tetragonal Mg2TiGa (P4/mmm), Sc substituting for Ti, 1 of 8 replaced / r2SCAN / DOS within ~0.4 eV of EF 0.515 states/eV per atom
monoclinic Pt11In5 (P2/m), neutral Pt antisite on the In site (next to 12 Pt), 32-atom supercell / WC / DOS within ~0.4 eV of EF 0.618 states/eV per atom
tetragonal MnFe9CoPt (P4mm) / LDA / DOS within ~0.4 eV of EF 1.136 states/eV per atom / spin polarisation in the vicinity of the Fermi level 1.23 % / highest spin moment of any atom 2.605 μ_B
monoclinic TiMo2Al8 (Cm) / rev-vdW-DF2 / DOS within ~0.4 eV of EF 0.446 states/eV per atom
trigonal La3AuGa3Ge2 (P31m) / r²SCAN+rVV10 / DOS within ~0.4 eV of EF 0.441 states/eV per atom
tetragonal HfZrGe2As2 (P4mm), Si substituting for As (5-fold site), 1 of 8 replaced / r²SCAN+rVV10+SOC / DOS within ~0.4 eV of EF 0.319 states/eV per atom
cubic Y2PdGa (Fm-3m), neutral Pd antisite on the Ga site, 32-atom supercell / r²SCAN+SOC / DOS within ~0.4 eV of EF 0.552 states/eV per atom
trigonal Y6RhTe2 (P31m), Cl substituting for Te, 1 of 6 replaced / r²SCAN+SOC (remark: doubtful: the cells may differ in a second way, such as a distortion that only some of them made, so their differences needn't come from the stated change) / DOS within ~0.4 eV of EF 0.881 states/eV per atom
rhombohedral Mg2YCu9 (R-3m), Au substituting for Cu (site 1 of 3), 11.1% Au substitution / HSE06 / DOS within ~0.4 eV of EF 0.348 states/eV per atom
tetragonal Y2Hf3TiRh6 (I4mm) / PBEsol / DOS within ~0.4 eV of EF 0.785 states/eV per atom / mixing energy relative to YHf2Rh3 and YTi2Rh3 in the P4/mmm structure 9.531 meV per atom
tetragonal BaSrTa2Ir2 (P4mm) / vdW-DF-cx / DOS within ~0.4 eV of EF 0.826 states/eV per atom
α-Sn (Fd-3m), Al substituting for Sn, 3.12% Al / r2SCAN (remark: doubtful) / DOS within ~0.4 eV of EF 0.141 states/eV per atom
tetragonal TaVPd6 (P4/mmm) / HSE06 / DOS within ~0.4 eV of EF 0.189 states/eV per atom / highest spin moment of any atom 2.262 μ_B
orthorhombic SrRuO3 (C2221) / r2SCAN / DOS within ~0.4 eV of EF 0.576 states/eV per atom
Fe2Pd4Ni5 (C2/m) / r²SCAN+rVV10 / DOS within ~0.4 eV of EF 0.766 states/eV per atom / spin polarisation in the vicinity of the Fermi level -62.86 % / highest spin moment of any atom 3.281 μ_B
cubic NaPb4B3N6 (Im-3m) / SCAN / DOS within ~0.4 eV of EF 0.097 states/eV per atom
hexagonal TiMo3C2N2 (P-6m2) / rSCAN / DOS within ~0.4 eV of EF 0.509 states/eV per atom
FeIr4Co3 (I4/mmm), neutral Ir-on-Co antisite (next to 4 Fe and 8 Ir), 32-atom cell / HSE06 / DOS within ~0.4 eV of EF 0.543 states/eV per atom / spin polarisation in the vicinity of the Fermi level 12.28 % / total spin magnetic moment of the cell 44.27 μ_B / highest spin moment of any atom 3.564 μ_B
tetragonal Sc2Rh5GaB2 (P4/mbm), neutral Ga antisite on the Rh site (14-fold site), 40-atom supercell / r2SCAN / DOS within ~0.4 eV of EF 0.304 states/eV per atom
tetragonal UCu4Al8 (I4/mmm), neutral B in an interstitial position, 26-atom supercell / PBEsol / DOS within ~0.4 eV of EF 0.691 states/eV per atom / spin polarisation in the vicinity of the Fermi level 43.23 % / total spin magnetic moment of the cell 4.199 μ_B / highest spin moment of any atom 1.565 μ_B
trigonal K3ScTa2O9 (P-3m1), W substituting for Ta, 16.7% W substitution / r²SCAN+D3(BJ)-ATM / DOS within ~0.4 eV of EF 0.497 states/eV per atom
tetragonal Mn12Co4Al15Ge (I4mm) / r²SCAN+rVV10 / DOS within ~0.4 eV of EF 0.462 states/eV per atom / spin polarisation in the vicinity of the Fermi level -28.04 % / highest spin moment of any atom 2.883 μ_B
tetragonal Nb3B2 (P4/mbm), Lu substituting for Nb (6-fold site), 16.7% Lu substitution / HSE06 / DOS within ~0.4 eV of EF 0.389 states/eV per atom
monoclinic Zr15C11NO3 (Cm) / HISS / DOS within ~0.4 eV of EF 0.231 states/eV per atom
monoclinic La3Ir7Rh2 (C2/m), Pd substituting for Rh, 1 of 6 replaced / PBEsol / DOS within ~0.4 eV of EF 0.871 states/eV per atom
monoclinic Ba3Pt7Ga2 (C2/m), Au substituting for Pt (6-fold site), 1 of 21 replaced / HSE06 / DOS within ~0.4 eV of EF 0.301 states/eV per atom
cubic Mg4LaY (F-43m), Ca substituting for Y, 1 of 8 replaced / r²SCAN+SOC / DOS within ~0.4 eV of EF 0.899 states/eV per atom
IrRhZnAl (F-43m) / r2SCAN / DOS within ~0.4 eV of EF 0.269 states/eV per atom
tetragonal Pd9GaSn2 (I4mm) / AM05 / DOS within ~0.4 eV of EF 0.429 states/eV per atom
Hf3Pt4Si4 (C2/m), Ga substituting for Si (next to 3 Hf and 6 Pt), 1 in 12 / PBEsol / DOS within ~0.4 eV of EF 0.332 states/eV per atom
orthorhombic Pt2PdAl (Fmmm), Sn substituting for Al, 1 of 8 replaced / HSE06 / DOS within ~0.4 eV of EF 0.397 states/eV per atom
Mn7Fe9 (Pm-3m) / MS-B86bl / DOS within ~0.4 eV of EF 0.952 states/eV per atom / spin polarisation in the vicinity of the Fermi level 76.14 % / highest spin moment of any atom 2.489 μ_B